Simulation summary

HSE06 gives a silicon vacancy in β-carborundum (3C polytype, charge +1, spin 1/2, about C2v symmetry, nucleus: C with 4 Si at 1.88 to 1.89 Å, 2.93 Å from the atom with the most spin, mean of 2 alike) (remark: a lower, rearranged state exists; the state is in doubt; may be spin-contaminated) a principal ¹³C hyperfine value (smallest in size) of 12.1 MHz, a principal ¹³C hyperfine value (middle in size) of 12.2 MHz, a principal ¹³C hyperfine value (largest in size) of 24.8 MHz and a core-polarization part of the isotropic ¹³C hyperfine coupling of -4.23 MHz.